Calculated properties

amorphous Si3N4 with 4.3 NH2 and 4.3 NH per nm², MoF6 adsorbed on a full inhibitor layer of acetic acid (bound by AcOH + NH2* → C2H3O2* + NH3; 4.3 per nm²), 1.16 nm² cell; transition-state theory on rev-vdW-DF2//r²SCAN+rVV10 (remark: not checked against measurements; one patch of a glass that a learned potential made; the slab has a lower form; with estimated vibrations); Arrhenius E_des for intact molecular desorption at 400 °C: 0.30 eV; log10 of the rate coefficient for molecular desorption in s⁻¹ at 250 °C: 12.4; log10 of the rate coefficient for molecular desorption in s⁻¹ at 400 °C: 13.1
clean W(110) surface, (cyclopentadienyl)tris(dimethylamido)hafnium adsorbed on a full inhibitor layer of benzotriazole (bound by benzotriazole → C6H5N3*; 2.0 per nm²), slab cell with a surface area of 1.48 nm²; transition-state theory on rev-vdW-DF2//r²SCAN+rVV10 (remark: not checked against measurements; the adsorbed precursor has a lower state, perhaps behind a barrier; with estimated vibrations); Arrhenius E_des for intact molecular desorption at 250 °C: 0.93 eV; log10 of the rate coefficient for molecular desorption in s⁻¹ at 150 °C: 8.0; log10 of the rate coefficient for molecular desorption in s⁻¹ at 250 °C: 10.2; log10 of the rate coefficient for molecular desorption in s⁻¹ at 350 °C: 11.6
methylated amorphous SiO2 (a model of SiOCH), with 2.8 Si-CH3 and 1.4 OH per nm², (1-ethyl-1,4-cyclohexadiene)(ethylbenzene)ruthenium adsorbed, 1.45 nm² cell; transition-state theory on ωB97M-V//r²SCAN+rVV10 (remark: not checked against measurements; one patch of a glass that a learned potential made; the slab may have a lower form); Arrhenius E_des for intact molecular desorption at 250 °C: 0.90 eV; log10 of the rate coefficient for molecular desorption in s⁻¹ at 150 °C: 7.6; log10 of the rate coefficient for molecular desorption in s⁻¹ at 250 °C: 9.7; log10 of the rate coefficient for molecular desorption in s⁻¹ at 350 °C: 11.1; log10 of the rate coefficient for molecular desorption in s⁻¹ at 450 °C: 12.0
a-HfO2 with a surface OH coverage of 6.7 per nm², bis(ethylcyclopentadienyl)ruthenium adsorbed on a full inhibitor layer of bis(dimethylamino)dimethylsilane (bound by SiMe2(NMe2)2 + H* → SiC4H12N* + C2H7N; 1.7 per nm²), slab cell with a surface area of 1.19 nm²; transition-state theory on ωB97M-V//r²SCAN+rVV10 (remark: not checked against measurements; one patch of a glass that a learned potential made; with estimated vibrations); Arrhenius E_des for intact molecular desorption at 250 °C: 0.82 eV; log10 of the rate coefficient for molecular desorption in s⁻¹ at 150 °C: 8.5; log10 of the rate coefficient for molecular desorption in s⁻¹ at 250 °C: 10.4; log10 of the rate coefficient for molecular desorption in s⁻¹ at 350 °C: 11.6
clean Cu(111) surface, RuO4 adsorbed on a full inhibitor layer of butanoic acid (bound by nPrCOOH → C4H7O2* + ½ H2; 6.1 per nm²), slab cell with a surface area of 1.48 nm²; transition-state theory on r²SCAN+rVV10 (remark: not checked against measurements; it binds more strongly between the inhibitors; the adsorbed precursor is ionized, so this holds only at about one per cell; with estimated vibrations); Arrhenius E_des for intact molecular desorption at 250 °C: 0.66 eV; log10 of the pre-exponential for desorption of the adsorbed molecule without reaction, in s⁻¹, at 250 °C: 15.4; log10 of the rate coefficient for molecular desorption in s⁻¹ at 150 °C: 7.5; log10 of the rate coefficient for molecular desorption in s⁻¹ at 250 °C: 9.0; log10 of the rate coefficient for molecular desorption in s⁻¹ at 350 °C: 10.1
clean Ru(0001) surface, trichloro(cyclopentadienyl)hafnium adsorbed on a full inhibitor layer of bis(dimethylamino)dimethylsilane (bound by SiMe2(NMe2)2 → SiC6H17N2* + ½ H2; 1.9 per nm²), less one molecule per cell,, slab cell with a surface area of 1.57 nm²; transition-state theory on r²SCAN+rVV10 (remark: not checked against measurements; with estimated vibrations); Arrhenius E_des for intact molecular desorption at 250 °C: 2.45 eV; log10 of the pre-exponential for desorption of the adsorbed molecule without reaction, in s⁻¹, at 250 °C: 19.1; log10 of the rate coefficient for molecular desorption in s⁻¹ at 150 °C: -10.1; log10 of the rate coefficient for molecular desorption in s⁻¹ at 250 °C: -4.5; log10 of the rate coefficient for molecular desorption in s⁻¹ at 350 °C: -0.7
clean Mo(110) surface, tetrakis(dimethylamido)molybdenum adsorbed on a full inhibitor layer of acetic acid (bound by AcOH → C2H3O* + O* + ½ H2; 3.9 per nm²), slab cell with a surface area of 1.54 nm²; transition-state theory on r²SCAN+rVV10 (remark: not checked against measurements; the adsorbed precursor is ionized, so this holds only at about one per cell; with estimated vibrations); Arrhenius E_des for intact molecular desorption at 250 °C: 1.09 eV; log10 of the pre-exponential for desorption of the adsorbed molecule without reaction, in s⁻¹, at 250 °C: 18.6; log10 of the rate coefficient for molecular desorption in s⁻¹ at 150 °C: 5.6; log10 of the rate coefficient for molecular desorption in s⁻¹ at 250 °C: 8.1; log10 of the rate coefficient for molecular desorption in s⁻¹ at 350 °C: 9.8
bare a-Al2O3, MoF6 adsorbed, slab cell with a surface area of 1.11 nm²; transition-state theory on HSE06-D3(BJ)//r²SCAN+rVV10 (remark: not checked against measurements; one patch of a glass that a learned potential made; the adsorbed molecule has a nearly broken bond); Arrhenius E_des for intact molecular desorption at 250 °C: 2.40 eV; log10 of the rate coefficient for molecular desorption in s⁻¹ at 150 °C: -10.7; log10 of the rate coefficient for molecular desorption in s⁻¹ at 250 °C: -5.2; log10 of the rate coefficient for molecular desorption in s⁻¹ at 350 °C: -1.5; log10 of the rate coefficient for molecular desorption in s⁻¹ at 450 °C: 1.1